When TiAl5 in C2/m is calculated with PBEsol, the atomic volume is 16.0 Å³ per atom. We ran LDA on NbS2 in P-6m2 and found that its atomic volume is 17.7 Å³ per atom. We ran MACE-MPA-0+D3(BJ) (machine-learned potential) on GaAl<sub>4</sub>N<sub>2</sub>P<sub>3</sub> in #119 and found that its atomic volume is 15.4 Å³ per atom. When RbInPo in #63 is calculated with LDA, the atomic volume is 38.9 Å³ per atom.